Formula; Space group; Functional; Cell volume per atom [Å3/atom]
AuTeBr; P21/c; r²SCAN+rVV10; 28.9
YMgPt2Ge2; No. 164; r2SCAN; 18.2